Simulation summary

compound	space group	case	method	remark	result
single H adatom on one-layer MoTe2	-	-	r²SCAN+rVV10	-	closest Mo separation at the diffusion saddle point (lowest-barrier hop) 1.83 Å; perpendicular height at the transition state for the most favourable hop, referenced to the clean surface's highest atom -0.36 Å; atoms-in-molecules (AIM) charge at the saddle point of the minimum-barrier hop -0.26 e; unsigned Hirshfeld spin moment of the adatom in the transition state for the easiest hop 0.02 μ_B
zinc-blende GaAs	F-43m	S on As's site next to a vacancy of Ga, charge 0, spin 1, about Cs symmetry, nucleus: As with 3 Ga at 2.44 to 2.47 Å, 3.61 Å from the atom with the most spin	PBEsol on HSE06 geometries	the ground state is unsure	⁷⁵As nuclear quadrupole coupling constant 28.7 MHz; net spin within the atom's Voronoi cell 0.162 electrons
alpha-alumina	-	yttrium on the aluminum site complexed with calcium on the aluminum site, most stable geometry for each charge state	HSE06	the supercell may bias an open shell's anisotropy; not checked against measurements	P_min (q = 0), lowest principal value of the elastic dipole tensor P_ij (P > 0 for expansion) 27.4 eV; intermediate eigenvalue of the elastic dipole tensor in charge state 0 (positive for lattice expansion) 42.4 eV; P_1 in the 0 charge state (elastic dipole principal values ordered P_1 ≥ P_2 ≥ P_3, positive for dilatation of the crystal) 48.6 eV
molybdenum at the Σ9 (114)[1-10] symmetric tilt grain boundary in fcc rhodium	-	one solute per 1.23 nm² of boundary area	r²SCAN	only its sign was checked against measurements; the host has moments that may be an artifact; the fracture surfaces are metastable	Δ(2γ_int) per solute atom in the Rice-Wang model, solute at its most stable site on either fracture surface (negative = embrittling) -0.25 eV; segregation-induced change in ideal work of fracture per unit area, solute at its most stable site on either fracture surface -0.03 J m⁻²
amorphous Ga-Zn oxide (Ga:Zn = 1:5)	-	Zn atom (bonded to 3 O and 1 H; to 4 O without the defect; 1.61 Å from the defect) at an O vacancy holding one H (charge +1; as H on metal; the missing O was bonded to 4 Zn; nearest metals Zn at 1.6 Å, Zn at 2.0 Å, Zn at 2.1 Å, Zn at 2.9 Å and Zn at 3.5 Å)	HSE06 on r²SCAN geometries	such values missed their lab check; a learned potential made the glass	C_Q(⁶⁷Zn) -25.0 MHz
zinc-blende ZnS	F-43m	Al on Zn's site next to Na on Zn's site, charge 0, Cs symmetry, local vibrational mode: the 4th highest of 5 found about its light atoms, mostly of atoms other than the defect's Al	r²SCAN	the defect has a further local mode, which wasn't calculated; may lie within the host's longitudinal optical band	vibrational frequency in the harmonic approximation 356 1/cm
SiCl4 adsorbed on the Si-terminated NbSi2(10-12) surface pre-covered by 16.3 F nm⁻²	-	1.53 nm² surface supercell	rev-vdW-DF2	the surface itself rearranges; the layer rearranges into a lower form than its reference; the layer has a lower arrangement that the search missed; may include a further rebuilding of the surface	Bader charge on the adsorbate (net) 0.03 e; adsorption-induced work function change -0.06 eV; highest adsorbate normal-mode frequency (harmonic approximation) 594 1/cm
amorphous oxide of In and Zn in the atomic ratio 1:3	-	Zn atom (bonded to 4 O; 2.93 Å from the defect) at an O vacancy holding one H (charge -1; as H on metal; the missing O was bonded to 1 In and 3 Zn; nearest metals Zn at 1.9 Å, Zn at 2.1 Å, Zn at 2.1 Å, In at 2.2 Å and Zn at 3.1 Å)	r²SCAN	such values missed their lab check; a learned potential made the glass; it may ionize in a larger cell; metals trap two of the electrons, and in HSE06 such forms are almost never as stable as charge +1	C_Q(⁶⁷Zn) 16.3 MHz; quadrupolar asymmetry parameter η_Q 0.32